Calculated properties

LaIrZn (#62), (001) slab, 12.3 Å thin film by HSE03 -> density of states within about 0.2 eV of the Fermi energy 0.420 states/eV per atom
Mg₆InGa₅ (#12), (010) slab, 12.9 Å thin film by LDA (remark: doubtful) -> density of states within about 0.2 eV of the Fermi energy 0.401 states/eV per atom
RuIr₅ (#123), (110) slab, 7.6 Å thin film by r2SCAN+SOC -> density of states within about 0.2 eV of the Fermi energy 1.190 states/eV per atom
TaRh₃ (#194), (0001) slab, 19.9 Å thin film by r2SCAN -> density of states within about 0.2 eV of the Fermi energy 0.692 states/eV per atom
Mo₃Ag (#65) by TASK -> density of states within about 0.2 eV of the Fermi energy 0.598 states/eV per atom, Fermi velocity averaged over the Fermi surface 6.397 10⁵ m/s
AuCu₂Zn (#139), (100) slab, 7.5 Å thin film by r2SCAN+SOC (remark: doubtful: the k-mesh, or the interpolation on it, may be too coarse) -> density of states within about 0.2 eV of the Fermi energy 0.305 states/eV per atom
Au₂AgZn (#166), (112̄0) slab, 13.1 Å thin film by r2SCAN+SOC -> density of states within about 0.2 eV of the Fermi energy 0.287 states/eV per atom
Ba2YS3, (10-10) film, about 14 Å thick (on the ordered crystal's own axes), with Sr for the outermost Ba by r2SCAN -> density of states within about 0.2 eV of the Fermi energy 0.317 states/eV per atom